compound, space group, case, method, electronic DOS in a window of about ±0.2 eV centered on the Fermi energy [states/eV per atom]
(110) cubic YScIrNi surface, "F-43m, No. 216", 9.2 Å thick, v2-sregTM, 0.608
orthorhombic Ta3Mo2Rh, "Cmmm, No. 65", -, mBEEF, 0.419